DFT results

CH3 adsorbed on Ir(111) precovered with 1.9 (MeCp) per nm², 1.61 nm² cell by rev-vdW-DF2 -> net Bader charge on the adsorbate -0.16 e, work function change on adsorption -0.06 eV, highest harmonic wavenumber of the adsorbate 3004 cm-1
CCHCHCC* on Ru(0001) by rev-vdW-DF2 -> net Bader charge on the adsorbate -1.15 e, work function change on adsorption (one adsorbate per 1.02 nm²) -0.47 eV, highest harmonic wavenumber of the adsorbate 3044 cm-1